Calculated properties

| formula | space group | case | theory | remark | result |
|---|---|---|---|---|---|
| InGaZnO4 (indium gallium zinc oxide) | P2/m | Li–F defect pair (Li_Zn–F_i), with its cations ordered, in its lowest form at each charge | r²SCAN | the pair may not be bound; not checked against measurements | trace of the relaxation volume tensor for q = -2, EF at the VBM 4.2 Å³; relaxation volume in charge state -2 with the Fermi level at the conduction band minimum -2.1 Å³; strain derivative of the defect formation energy, dE_f/dε, for biaxial tension in the (001) plane, q = -2, EF at the VBM -250 meV/%; slope of defect formation energy vs. tensile strain, uniaxial stress along [100], charge -2, Fermi level at the valence band edge -54 meV/% |
| Si(100)-(2×1), with one H on each dimer atom | - | reaction Si-H* + SiMe3(NC4H8) → Si-SiMe3* + pyrrolidine (ligand exchange on a hydrogen-ended surface), 1.18 nm² cell | r2SCAN+rVV10 | not checked against measurements | reactant adsorption energy (negative if bound) -0.51 eV; reaction energy with both reactants and products at infinite separation 0.17 eV; reaction energy from separated reactants to adsorbed products, before desorption -0.21 eV; energy needed to release the adsorbed product into the gas phase 0.38 eV |
| SiO2(101) (α-cristobalite, single SiOH: 4.9 nm⁻²) | - | surface O atom (bonded to Si; accepting an H bond from N, accepting 2 H bonds from O; 0.3 Å below the adsorbate-free surface's top heavy atom) beside reacted N,N'-dimethylacetamidine (turned into C4H11N2 (with H from the slab, with no bond to the surface)), coverage 0.61 per nm² | PBEsol ΔSCF on r2SCAN+rVV10 geometries | its lab check passed, but had no case like this; other products may be lower | binding energy Eb of the oxygen 1s level with respect to the vacuum level of the surface without adsorbates (calibrated to one measured line) 535.64 eV; ΔBE(O 1s) vs. the substrate peak -2.30 eV |
| reaction Al(acac)(CH3)2* → Al(CH3)2* + acac* on Mo(321) | - | acac: acetylacetonate | RPBE//rev-vdW-DF2 | the barrier may be far too high, as the path may not begin at the reactant's lowest pose | forward activation barrier from the adsorbed reactant 0.91 eV; transition-state energy relative to the gas-phase reactant -0.55 eV |
| bare Ru(0001) | - | N atom (in C8H24N4Ta; bonded to 2 C and Ta, and to Ru of the surface; N-C 1.46 to 1.47 Å, N-Ta 2.08 Å, N-surface Ru 2.25 Å) of reacted Ta(NMe2)5 (split into C8H24N4Ta (on Ru) and C2H6N (on Ru)), coverage 0.99 per nm² | PBEsol ΔSCF on r2SCAN+rVV10 geometries | not checked against measurements; other products may be lower | ΔBE(N 1s) vs. the mean BE of inequivalent N atoms bonded to 2 C and Ta in Ta(NMe2)5(g), after adding the work function Φ of the adsorbate-free surface 1.24 eV |
| a rearranged form of bare β-Si3N4(0001), after replacing 2.0 N per nm² by 3 F each | - | 1.50 nm² cell | rev-vdW-DF2//r2SCAN+rVV10 | a rebuilt layer, which a real surface needn't reach | vacuum level offset between the modified and unmodified surfaces (modified minus unmodified), referenced to the bulk-like region of the slab 0.70 eV |
| SiN on the (211) surface of rhodium | - | - | RPBE//rev-vdW-DF2 | the same calculation in rev-vdW-DF2 missed its lab check | formation energy relative to NH3(g), SiH4(g) and H2(g) -0.91 eV |